First-principles data

Pt7PdGeSi7 (Pm)
functional: PET-MAD-S 1.6 (machine-learned potential)
remark: without LO-TO splitting
ω_max(Γ): 381 cm-1

Ni2Ag2CdGe (P-6m2)
functional: PET-OMat-S (machine-learned potential)
remark: without LO-TO splitting
ω_max(Γ): 225 cm-1

SnS2, atomically thin sheet
functional: DFT (r2SCAN)
remark: without LO-TO splitting
ω_max(Γ): 368 cm-1

ordered Sc0.25In0.75N (#221), -4.5% biaxial strain in the (001) plane
functional: DFT-PBEsol
remark: without LO-TO splitting
ω_max(Γ): 604 cm-1